r²SCAN+D3(BJ)-ATM predicts that Ag3 S8 Ti3 (R-3m) has a density of states within about 0.4 eV of the Fermi energy of 0.314 states/eV per atom.

r²SCAN gives a gold dopant on a silver site (Au<sub>Ag</sub>) in Ag2 Mg13 (P-1) (1 in every 6 substituted) a density of states within about 0.4 eV of the Fermi energy of 0.319 states/eV per atom.

HSE gives a europium dopant on a barium site (Eu<sub>Ba</sub>) in Ba1 Fe1 Ni1 P2 (Imm2) (1 in every 6 substituted) a density of states within about 0.4 eV of the Fermi energy of 0.356 states/eV per atom, a spin polarization ratio near the Fermi energy of 2.03 %, a total spin moment per cell of 5.902 μB and a largest local spin magnetic moment μ<sub>spin</sub> of 6.948 μB.

HISS gives Hf2Ti4In2C (I4/mmm) a density of states within about 0.4 eV of the Fermi energy of 0.575 states/eV per atom.

r²SCAN gives a magnesium dopant on a manganese site (Mg<sub>Mn</sub>) in Co3 Fe1 Mn1 Ni3 (Pmmm) (1 in every 4 substituted) a density of states within about 0.4 eV of the Fermi energy of 0.691 states/eV per atom, a spin polarization ratio near the Fermi energy of -56.80 %, a total spin moment per cell of 51.21 μB and a largest local spin magnetic moment μ<sub>spin</sub> of 3.495 μB.

GGA-PBEsol gives a manganese dopant on a titanium site (Mn<sub>Ti</sub>) in D019 Ti<sub>3</sub>In (P6<sub>3</sub>/mmc) (1 in every 18 substituted) a density of states within about 0.4 eV of the Fermi energy of 1.246 states/eV per atom, a spin polarization ratio near the Fermi energy of 3.23 %, a total spin moment per cell of 1.862 μB and a largest local spin magnetic moment μ<sub>spin</sub> of 2.690 μB.

GGA-PBEsol gives a neutral yttrium monovacancy (V<sub>Y</sub>) (site 1 of 3) in Ga1 Pd4 Y5 (P4/mmm) (40-atom supercell) a density of states within about 0.4 eV of the Fermi energy of 0.610 states/eV per atom.

vdW-DF-cx gives an arsenic dopant on a phosphorus site (As<sub>P</sub>) in C3 N3 P2 Ti8 (P-3m1) (x_As = 25%) a density of states within about 0.4 eV of the Fermi energy of 0.358 states/eV per atom.

r²SCAN predicts that Zn substituting for Rh in RuRhCo (P3m1) (1 in 9) has a density of states within about 0.4 eV of the Fermi energy of 1.137 states/eV per atom, a spin polarization ratio near the Fermi energy of -13.54 % and a largest local spin magnetic moment μ<sub>spin</sub> of 2.004 μB.

AM05 gives a gallium dopant on a silicon site (Ga<sub>Si</sub>) in Mn2 Si2 Y1 (I4/mmm) (x_Ga = 25%) a density of states within about 0.4 eV of the Fermi energy of 0.696 states/eV per atom, a spin polarization ratio near the Fermi energy of -14.73 %, a total spin moment per cell of 7.519 μB and a largest local spin magnetic moment μ<sub>spin</sub> of 1.967 μB.

r²SCAN predicts that a tantalum dopant on a titanium site (Ta<sub>Ti</sub>) in C2 Ti1 W1 (Pmm2) (1 in every 8 substituted) has a density of states within about 0.4 eV of the Fermi energy of 0.639 states/eV per atom.

DFT-LDA predicts that C3 N2 Zr6 (C2/m) has a density of states within about 0.4 eV of the Fermi energy of 0.308 states/eV per atom.